{"formula": "hydroxylated (-111) surface of monoclinic HfO2 with 2.3 terminal and 2.3 bridging OH groups per nm²", "case": "N atom (in C4H12N2Sb; bonded to 2 C and Sb, and to Hf of the surface; one of 2 alike) of the adsorbed product of the step O-H* + Sb(NMe2)3 → O-Sb(NMe2)2* + HNMe2, adsorption density 0.76 nm⁻²", "xc": "r2SCAN ΔSCF on r2SCAN+rVV10 geometries", "remark": "not checked against measurements; the product may have lower forms", "initial-state part of the N 1s shift (relative to N bonded to 2 C and Sb in gaseous Sb(NMe2)3) [eV]": 1.68}
{"formula": "SiO2 on Si3N4", "case": "N atom (bonded to 2 Si at 1.68 to 1.72 Å and 1 Al at 1.86 Å; bonded to the added Al; 2.9 Å into the amorphous Si3N4 from the interface) at a Si dangling bond (backed by three N) with Al in place of the Si (charge -1; spin moment 1 μB; 2.1 Å into the amorphous Si3N4 from the interface) in a stack", "xc": "PBEsol ΔSCF on HSE06 geometries", "remark": "atoms' shifts narrowly missed their lab check; one small model of the interface", "ΔE_init(N 1s) relative to the mean binding energy inside defect-free a-Si3N4 [eV]": -1.63, "total minus initial-state N 1s BE shift, both measured from the mean line inside the amorphous Si3N4 with the defect absent [eV]": 0.01}